Simulation summary

According to RPBE//r2SCAN+rVV10, the reaction O-H* + Si2H6 → O-SiH2(SiH3)* + H2 (first ligand exchange) on hydroxylated α-cristobalite SiO₂(101) (single silanols, 4.9 OH/nm²) (simulation box cross-sectional area: 1.63 nm2) (remark: not checked against measurements) has a ΔE_ads of the pre-reaction complex (negative when bound) of 0.25 eV, a reaction energy from separated reactants to separated products of -0.41 eV, a reaction energy ΔE from non-interacting reactants to adsorbed products, desorption not included of -0.34 eV and a ΔE_des (gaseous product) of -0.07 eV.

At the ωB97M-V//r2SCAN+rVV10 with a CCSD(T) cluster correction level, the reaction PH3(g) + H* → PH2* + H2(g) (exchange with a surface group; the two bonds swap partners) at a surface Si atom at a step's edge on H-terminated Si(001)-(2×1) stepped surface whose SB step edges are not rebonded (slab model with a 4.73 nm² lateral cell) (remark: not checked against measurements) shows an adsorption energy of the reactant before it reacts (negative values mean binding) of -0.26 eV, a reaction energy from separated reactants to separated products of -0.09 eV, a product-complex energy relative to the separated reactants (products adsorbed, not yet desorbed) of -0.14 eV and an energy required to desorb the gaseous product of 0.05 eV.